DFT results

ErNiGa4 [Cmcm]
functional: DFT (r2SCAN)
mean atomic volume: 17 Å³ per atom